Crystal; System; Theory; Remark; Result
amorphous In-Ga-Zn-O (In:Ga:Zn = 2:2:1); "O atom (neighbours Ga at 1.82 Å (which has 4 O), Ga at 1.86 Å (4 O), In at 2.16 Å (4 O); 2.82 Å from the defect) at interstitial H (charge -1; as H on metal; nearest metals In at 1.7 Å, Ga at 2.5 Å, Ga at 2.6 Å, Zn at 3.2 Å and Ga at 3.3 Å)"; r²SCAN; "such values missed their lab check; a learned potential made the glass; usually not the lowest form at this charge; includes a lasting rearrangement of the glass"; "quadrupole coupling C_Q of ¹⁷O 5.68 MHz; field-gradient asymmetry η 0.44"
the aqueous equilibrium [TiCl3(H2O)3]⁺ + Cl⁻ ⇌ [TiCl4(H2O)2] + H2O; -; LC-ωPBE-D3(BJ)/SMD//B3LYP-D4 with no outer waters; "the same calculation in ωB97M-V/SMD missed its lab check; the method's mean absolute error on like measurements is 8.8 log units"; log10 of the binding constant at 25 °C 11.3
MoCl5 on unpassivated CoSi2(111), Si-Co-Si trilayer-terminated; coverage 0.91 per nm², intact; r2SCAN+rVV10; at best metastable, as a reacted form is lower in r2SCAN+rVV10; "deformation energy of the surface 0.53 eV; deformation energy of the adsorbate 2.39 eV; interaction energy of the deformed adsorbate and surface -6.30 eV; nonlocal dispersion term of the adsorption energy -0.73 eV; zero-point energy change on adsorption 0.01 eV; highest harmonic wavenumber of the adsorbate 386 cm-1"
polar orthorhombic Hf0.5Zr0.5O2 whose cation sites are 12.5% La and 6.25% Ti, with 3.12% of the O sites vacant to compensate; stress-free, one quasi-random Hf13Zr13La4Ti2O62 cell; PBEsol; not checked against measurements; "lattice constant a 5.262 Å; lattice constant b 5.122 Å; lattice constant c 5.137 Å"
the Σ9 (552)/(-1-12)[1-10] asymmetric tilt grain boundary in fcc Rh; -; r²SCAN; this method missed its lab check; "grain boundary energy 1.307 J/m²; excess volume per area 0.25 Å"
reaction Al(Me-amd)* → Al* + Me-amd* on Al-terminated θ-CuAl2(001) precovered with 10.9 Al per nm²; 1.46 nm² cell, Me-amd: N,N'-dimethylacetamidinate; RPBE//rev-vdW-DF2; "the saddle has no imaginary mode on a rigid slab; the surface itself rearranges"; energy of the transition state less that on the clean surface, both relative to the gas -0.19 eV
manganese–technetium neutral-atom pair in isolation; lowest electronic state found, spin-unrestricted; scalar-relativistic r2SCAN; -; "net number of unpaired spins (0.6 Å apart) 4; net number of unpaired spins (0.7 Å apart) 2; net number of unpaired spins (0.8 Å apart) 2; net number of unpaired spins (0.9 Å apart) 2; net number of unpaired spins (1 Å apart) 2; net number of unpaired spins (1.1 Å apart) 2"
a single Mo adatom at a B step (with a triangular microfacet) of Ir(111); -; transition-state theory on r2SCAN+rVV10; "this method missed its lab check on barriers; the prefactor is assumed, and may be tenfold off"; "rate per path of descending the step by exchange (25 °C) 2.2e+07 s⁻¹; rate per path of descending the step by exchange (100 °C) 2.4e+08 s⁻¹; rate per path of descending the step by exchange (250 °C) 3.8e+09 s⁻¹; rate per path of descending the step by exchange (400 °C) 1.8e+10 s⁻¹"